{"formula": "La2AuZnSi2", "sg": "P-6m2", "case": "(11-20) surface, 10.6 Å film", "xc": "r2SCAN+SOC", "calculated E_gap [eV]": 0.0}
{"formula": "(11-20)-oriented hexagonal V4N2PAs surface", "sg": "P-6m2, #187", "case": "t_film = 4.5 Å", "xc": "r2SCAN", "density of states N(E) averaged over approximately E_F ± 0.2 eV [states/eV per atom]": 0.680}
{"formula": "HfPtSe2Te2", "sg": "Cm", "case": "sheet, 2 layers", "xc": "BEEF-vdW", "remark": "doubtful", "E_vac − E_VBM [eV]": 5.2}
{"formula": "hexagonal Hf6PdRhCo2Cu2Al6", "sg": "P-6, #174", "xc": "MACE-MPA-0 (machine-learned potential)", "volume [Å³ per atom]": 16}
{"formula": "monoclinic Na3BS3", "sg": "C2/c, #15", "case": "neutral Na monovacancy (V_Na) (site 1 of 2), 28 atoms/cell", "xc": "vdW-DF-cx", "calculated widest gap in the density of states around E_F [eV]": 2.409, "calculated E_LUMO − E_HOMO [eV]": 0.000}
{"formula": "(110)-oriented monoclinic Y4CoPd surface", "sg": "C2/c, #15", "case": "t_film = 12.7 Å", "xc": "HSE06", "remark": "doubtful: it includes the strain energy of another functional's geometry", "specific surface energy [J/m^2]": 0.9}
{"formula": "monoclinic SrB2S4", "sg": "P2/m, #10", "xc": "HSE06", "unit-cell parameter a [Å]": 5.186, "unit cell dimension b [Å]": 10.27, "length of lattice vector c [Å]": 10.31}
{"formula": "rhombohedral PtTe", "sg": "R-3m, #166", "case": "substitutional P on the Pt site (P_Pt), 1 of 14 replaced", "xc": "rVV10", "remark": "doubtful", "substitution energy E_sub [eV]": 1.2}